compound  space group  theory  bulk modulus K [GPa]
MoAs2O7  P2_1/c, no. 14  r2SCAN  21